DFT results

When orthorhombic SiGe (space group Ama2) (ε_[010] = +2%, uniaxial) is calculated with GW (G₀W₀@PBE) (remark: doubtful: the step to a band edge, which was taken from another method's bands, may not hold here), the theoretical band gap is 0.77 eV. Experimentally, Si0.5Ge0.5 (alloy, amorphous) has an optical gap of 1.45 eV (film, hydrogenated a-Si,Ge:H, about 50 at.% Ge, glow discharge, Tauc plot).
When hexagonal AgSn (space group P-6m2) is calculated with PBEsol, the density is 8.794 g/cm³, the mean distance to the nearest neighbour is 2.957 Å, the lattice constant a is 3.308 Å, the lattice constant c is 4.515 Å and the mean distance from the Sn site to its 12 nearest neighbours is 3.132 Å.
We ran PBE on tetragonal sodium tetrafluoroaurate (NaAuF4) (space group I4/mcm) ((110)-plane biaxial strain: +2%) and found that its energy relative to the unstrained cell is 2.116 meV/atom and its mean in-plane stress, positive in tension is 1.145 GPa.
When rhombohedral YBiCr2O6 (space group R3) is calculated with BLYP, the largest spin moment on one atom is 2.801 μB.